Formula; Space group; Case; Theory; Remark; Result
reaction of Si(OH)3-OH with H3PO4 in water that breaks the Si-O bond; -; 4 additional explicit water molecules, 1 M etchant, associative mechanism; PBE0-D3(BJ)/SMD//B3LYP-D4; "this method missed its lab check; the change with temperature is unreliable"; "common logarithm of the transition-state theory (TST) rate per bond per second in 1 molar etchant at 80 °C 1.7; common logarithm of the transition-state theory (TST) rate per bond per second in 1 molar etchant at 160 °C 1.8"
amorphous Ga-Zn oxide (Ga:Zn = 1:2); -; "Zn atom (bonded to 4 O; 3.37 Å from the defect) at an O vacancy (charge 0; the missing O was bonded to 4 Zn; nearest metals Zn at 1.4 Å, Zn at 1.4 Å, Zn at 1.7 Å, Zn at 3.1 Å and Zn at 3.4 Å)"; LAK on r2SCAN geometries; "such values missed their lab check; a learned potential made the glass"; ⁶⁷Zn NQCC (C_Q) 22.3 MHz
Cr2O3(s); R-3c; etch reaction 1/2 Cr2O3(s) + 3 CH3COOH(g) → Cr(CH3COO)3(g) + 1.5 H2O(g); HSE06-D3(BJ)//r2SCAN+rVV10; "only r2SCAN+rVV10 has a lab check's verdict; the last uptake includes an O atom's return to its site"; total reaction energy per atom removed 0.59 eV
β-Si3N4 (0001) covered by 6.0 F and 6.0 NH per square nanometre; -; "C atom (in CH3; bonded to 3 H, and to Si of the surface) of reacted HfCp2Me2 (split into C11H13FHf (with F from the slab, with no bond to the surface) and CH3 (on Si)), at a coverage of 0.67/nm²"; r2SCAN ΔSCF on r2SCAN+rVV10 geometries; "its lab check passed, but had no case like this; other products may be lower"; EB(C 1s) (adsorbate-free surface E_vac = 0, calibrated to one experimental line) 289.37 eV
amorphous Ga-Zn oxide (Ga:Zn = 1:5); -; "Ga atom (bonded to 4 O; 3.10 Å from the defect) at interstitial H (charge +1; as a hydroxyl; nearest metals Zn at 2.4 Å, Zn at 2.6 Å, Zn at 3.1 Å, Ga at 3.1 Å and Zn at 3.1 Å)"; LAK on r2SCAN geometries; "such values missed their lab check; a learned potential made the glass"; gallium-71 quadrupolar coupling C_Q 16.7 MHz
HF2⁻ + NH4⁺ cleavage of SiF3-H at its Si-H bond in water; -; with 3 extra water molecules treated explicitly, 1 mol L⁻¹ preassembled etchant, via an associative pathway; ωB97M-V/SMD//B3LYP-D4; "this method missed its lab check; rough, as its top isn't a saddle"; "gas-phase electronic term ΔE‡_gas of the Gibbs energy of activation at 25 °C -3.4 kJ mol⁻¹; implicit solvation contribution to the free energy barrier at 25 °C -14.0 kJ mol⁻¹; contribution of the zero-point energy change to the free energy of activation at 25 °C 4.1 kJ mol⁻¹; thermal enthalpy part of the Gibbs energy barrier at 25 °C 2.5 kJ mol⁻¹; −TΔS‡ at 25 °C 42.6 kJ mol⁻¹"
Ru(cyclo[CH2CHCHCHCHCH])* dissociation on Al/Ru-terminated RuAl(110) (yielding Ru* + cyclo[CH2CHCHCHCHCH]*); -; -; rev-vdW-DF2; "this method missed its lab check; an adsorbate's ring lies on the surface, and has nearly left its metal; DFT didn't follow the whole path; further bonds break past the saddle"; intrinsic activation energy of the surface step, from the adsorbed reactant 1.27 eV
titanium; P63/mmc, no. 194; Li replacing Ti at the peak of the γ-surface path for a 1/3[-12-10] displacement on (10-10); r2SCAN meta-GGA; "not checked against measurements; this method probably overstates the magnetism"; "E_seg at the site nearest the fault plane, negative for binding 0.021 eV; E_seg at the most stable site near the fault, negative for binding -0.169 eV"
monoclinic HfO2; P21/c; Ca on Hf's site next to Ti on Hf's site, charge -2, atom: Ca with 7 O at 2.20 to 2.42 Å, part of the defect; PBEsol ΔSCF on r2SCAN geometries; such values missed their lab check, which had only other elements; Ca 2p XPS chemical shift vs. Ca on the Hf site (q = -2) 0.23 eV
bare (10-10) face of GaN; -; "surface Ga atom (bonded to 3 N, and to O of the adsorbate; level with the adsorbate-free surface's top heavy atom) beside intact adsorbed N2O, at a coverage of 1.01/nm²"; PBEsol ΔSCF on r2SCAN+rVV10 geometries; its lab check passed, but had no case like this; Ga 2p3/2 CLS relative to the substrate component 0.39 eV
cobalt disilicide; Fm-3m, no. 225; V_Si–B complex; PBEsol on rescaled r2SCAN geometries; "not checked against measurements; the lowest interstitial has a host atom off its site, which may take a high barrier to reach; in the undisturbed crystal it would dissolve less, bind to vacancies much more strongly and perhaps move faster"; "base-10 logarithm of the number of vacancies per host atom needed to bind half of the boron atoms at 100 °C -18.4; base-10 logarithm of the number of vacancies per host atom needed to bind half of the boron atoms at 400 °C -10.3; base-10 logarithm of the number of vacancies per host atom needed to bind half of the boron atoms at 800 °C -6.5"
hydroxylated α-Al2O3(1-102) surface with 4.1 terminal and 4.1 bridging OH groups per nm²; -; "band of the bend of OH bonded to three Al (mixed with the Al-O stretch of O bonded to three Al and Hf; the 4th highest in wavenumber of 4 such; one mode per cell) at the reacting site after the step O-H* + HfCl4 → O-HfCl3* + HCl, 1.2 nm² per periodic cell"; r2SCAN+rVV10; "the product may have lower forms; less sure, as it couples to atoms that were held"; contribution of the assigned motion to the band 26 %
a bilayer of GaSe-type GaInS2 (S-In-Ga-S from the bottom) on SnS2 in AbC AbbA stacking; -; sites lettered from the bottom, anions in capitals, strained to a common lattice; r2SCAN+rVV10; not checked against measurements; "valence-band maximum (VBM) energy referenced to the upper vacuum level, at a fraction 0.28 of the path from Γ to K -6.321 eV; proportion of the valence-band-edge state localised in layer 1 from the bottom 15 %; proportion of the valence-band-edge state localised in layer 2 from the bottom 85 %; conduction band edge at M with respect to the vacuum level above the slab -4.782 eV; proportion of the conduction-band-edge state localised in layer 1 from the bottom 97 %; proportion of the conduction-band-edge state localised in layer 2 from the bottom 3 %"
the reaction CH2CH2CO* → CHCH2CO* + H* on Ir(100); -; -; harmonic transition-state theory on rev-vdW-DF2; this method missed its lab check on barriers; "log10 k_fwd (s⁻¹) at 200 °C 11.1; log10 k_fwd (s⁻¹) at 300 °C 11.6; log10 k_fwd (s⁻¹) at 400 °C 11.9; 300 °C reverse rate constant per site at unit coverages, log10(k/s⁻¹) 7.5"
oxygen-vacancy–hydrogen complex near the interface of o-Hf0.5Zr0.5O2(100) grown on a-SiO2; -; offset 3.0 Å from interface no. 1 toward the interior of the orthorhombic Hf0.5Zr0.5O2; HSE06 hybrid DFT; "one site in one model; a nearby site is lower; a lower state of another sort isn't counted; the passivant doesn't stay bonded at the defect; its depth differs with its charge; not checked against measurements"; "binding energy (positive if bound) relative to interstitial H 6.2 Å into the orthorhombic Hf0.5Zr0.5O2 (Fermi level at the VBM of orthorhombic Hf0.5Zr0.5O2) 0.37 eV; binding energy (positive if bound) relative to interstitial H 6.2 Å into the orthorhombic Hf0.5Zr0.5O2 (Fermi level at mid-gap of orthorhombic Hf0.5Zr0.5O2) 0.37 eV"
breaking of the Ge-Se bond in a cluster model of GeSe, GeH2(OH)-SeGeH3, on reaction with HBr in the aqueous phase; -; 3 additional explicit water molecules, 1 M preassociated etchant, direct pathway without adduct formation; ωB97M-V/C-PCM//B3LYP-D4; "this method missed its lab check; the vibrations don't confirm a saddle"; Gibbs energy at 25 °C of the activated complex (forming Ge···Br, breaking Ge···Se) minus that of the isolated reactants 77.9 kJ mol⁻¹
gas-phase conversion of ZnCl2 to Zn(SiCl3)Cl via silylation by Si2Cl6 with release of SiCl4; -; -; CCSD(T)//ωB97X-D3(BJ); "not checked against measurements; its basis overbinds saddles with such heavy atoms, so the barrier is probably too low"; ΔH‡(298 K) relative to separated reactants on the singlet surface 156.3 kJ mol⁻¹
tungsten carbide; P-6m2, no. 187; WC-type phase, hydrostatic tensile preload held at 2 GPa, fully relaxed shear on the (0001) plane in the [1-100] direction, stress and strain zeroed after preloading; RPBE; -; "true shear stress at a shear strain of 1.4% 4.01 GPa; true shear stress at a shear strain of 3.5% 9.95 GPa; true shear stress at a shear strain of 7% 19.3 GPa; true shear stress at a shear strain of 10.5% 27.2 GPa; true shear stress at a shear strain of 12.2% 30.1 GPa; true shear stress at a shear strain of 14% 32.0 GPa"
a-InGaO (In:Ga = 1:1); -; "In atom (bonded to 4 O and 2 H; to 5 O without the defect; 1.94 Å from the defect) at an O vacancy holding two H (charge 0; as two H on metals; the missing O was bonded to 3 In and 1 Ga; nearest metals In at 1.9 Å, In at 2.1 Å, Ga at 2.4 Å, In at 2.5 Å and In at 3.9 Å)"; r2SCAN meta-GGA; "not checked against measurements; a learned potential made the glass; with the core hole its sign may differ"; "initial-state In 1s core-level binding energy shift relative to the In average in the defect-free film 0.35 eV; initial-state chemical shift of the In 1s XPS binding energy from the same atom's defect-free value 0.11 eV"
amorphous 2:3:1 indium-gallium-zinc oxide; -; "O atom (bonded to 1 In and 2 Ga; 3.91 Å from the defect) at interstitial H (charge -1; as a hydroxyl; nearest metals In at 2.6 Å, Ga at 2.8 Å, In at 2.9 Å, Ga at 3.0 Å and In at 3.1 Å)"; LAK on r2SCAN geometries; "such values missed their lab check; a learned potential made the glass; metals trap two of the electrons, and in HSE06 such forms are almost never as stable as charge +1; includes a lasting rearrangement of the glass"; C_Q(¹⁷O) 3.86 MHz
monoclinic zirconia; -; Al–N complex (AlZr–NO), charge +1, spin 1/2, on the O site with 3 Zr at a mean 2.09 Å, about C1 symmetry, nucleus: O with 3 Zr at 2.11 to 2.23 Å and 1 Al at 2.41 Å, 2.7 Å from the atom with the most spin; HSE06 hybrid DFT; this charge is never the stable one; "¹⁷O isotropic hyperfine coupling constant -6.70 MHz; ¹⁷O dipolar hyperfine coupling T (A∥ = a_iso + 2T) -3.82 MHz; e²qQ/h for ¹⁷O -0.49 MHz; asymmetry parameter of the electric-field-gradient (EFG) tensor 0.81; site spin magnetisation (Voronoi-cell integration) 0.021 electrons; net s-electron spin within the atom's projector augmented-wave sphere 0.001 electrons"
Y-doped InGaZnO4 (R3m, 11.1% of Ga sites substituted, 1.4×10²¹ cm⁻³); -; crystal with separate Ga and Zn layers, neutral dopants in a periodic supercell, undoped r2SCAN lattice parameters, without SOC; r2SCAN meta-GGA; not checked against measurements; electron–dopant scattering potential (rms matrix element × cell volume) for states 0.73 Å⁻¹ apart and 1.51 eV from the band edge 53 eV Å³
H2O* → OH* + H* step on an Ru(10-15) slab with 2.4 Me-amd per nm² already adsorbed; -; 1.69 nm² cell, Me-amd: N,N'-dimethylacetamidinate; RPBE//rev-vdW-DF2; -; "intrinsic activation energy of the surface step, from the adsorbed reactant 0.54 eV; reverse barrier referenced to the products adsorbed separately 0.95 eV"
amorphous In-Ga-Zn oxide (In:Ga:Zn = 1:4:1); -; "O atom (bonded to 2 In, 1 Ga and 1 Zn; 3.10 Å from the defect) at interstitial H (charge -1; as a hydroxyl; nearest metals Ga at 2.3 Å, Ga at 2.5 Å, Ga at 2.5 Å, Ga at 2.9 Å and In at 3.3 Å)"; HSE06 on r2SCAN geometries; "such values missed their lab check; a learned potential made the glass; metals trap two of the electrons, and in HSE06 such forms are almost never as stable as charge +1; includes a lasting rearrangement of the glass"; C_Q(¹⁷O) -3.24 MHz
2H-molybdenum diselenide; -; Sr at the Mo position (SrMo); HSE06 hybrid DFT; a further charge may be stable; most positive thermodynamically stable charge state 0.00 e
a-InGaO (In:Ga = 1:5); -; "O atom (bonded to 1 In and 2 Ga; 2.66 Å from the defect) at an O vacancy with one H 4.1 Å away (charge +1; as H on metal; the missing O was bonded to 3 Ga; the metals nearest to the vacant site are Ga at 2.2 Å, Ga at 2.6 Å, Ga at 2.9 Å, Ga at 3.1 Å and Ga at 3.1 Å)"; LAK on r2SCAN geometries; "such values missed their lab check; a learned potential made the glass"; C_Q(¹⁷O) -3.79 MHz
the reaction NbCp2* → Nb(cyclo[CCHCHCHCH])(Cp)* + H* on Si-terminated NbSi2(10-12); -; -; harmonic transition-state theory on optB88-vdW//rev-vdW-DF2; "the same calculation in rev-vdW-DF2 missed its lab check on barriers; an adsorbate's ring lies on the surface, and has nearly left its metal"; "log10 k_fwd (s⁻¹) at 200 °C 12.1; log10 k_fwd (s⁻¹) at 300 °C 12.4; log10 k_fwd (s⁻¹) at 400 °C 12.6"
Lu2Au2In; P4/mbm, no. 127; (100) surface orientation, [001] transport direction, no grain boundaries, purely diffuse surface scattering; RPBE + a Boltzmann size-effect model; "not checked against measurements; its bulk resistivity comes from a calculation that missed its lab check; the phonons aren't converged; the lattice has imaginary phonons at 295 K in one or more functionals"; "ρ_film (5 nm, 295 K) 26.7 micro-ohm cm; ρ_film (10 nm, 295 K) 24.9 micro-ohm cm; ρ_film (20 nm, 295 K) 24.0 micro-ohm cm"
gaseous VCl2(OSiMe3); -; name: dichloro(trimethylsiloxo)vanadium; ωB97M-V//ωB97X-D3(BJ); not checked against measurements; adiabatic ionization energy 8.38 eV
bixbyite indium oxide; Ia-3, no. 206; Zn at the In position (ZnIn), In site surrounded by 6 O atoms averaging 2.19 Å away, m_tot(q = +1) = 2 μB, m_tot(q = 0) = 1 μB; HISS; the same atoms are lower as another defect; "offset ΔQ of the potential energy curve minima for charge states +1 and 0 3.47 amu^½ Å; maximum ionic displacement between the +1 and 0 charge states 0.28 Å"
amorphous Ga-Zn oxide (Ga:Zn = 2:1); -; "O atom (bonded to 3 Ga; 3.22 Å from the defect) at interstitial H (charge -1; as a hydroxyl; nearest metals Ga at 2.3 Å, Zn at 2.5 Å, Ga at 2.7 Å, Zn at 2.8 Å and Ga at 2.9 Å)"; LAK on r2SCAN geometries; "such values missed their lab check; a learned potential made the glass; metals trap two of the electrons"; C_Q(¹⁷O) 5.07 MHz
gas-phase dissociation FeCpMe(CO)2 → FeMe(CO)2 + Cp; -; -; PBE0-D3(BJ)//ωB97X-D3(BJ); "not checked against measurements; the double hybrid and the other functionals disagree; a ground state's spin is unsure"; energy required to break the bond at T = 0 K 3.33 eV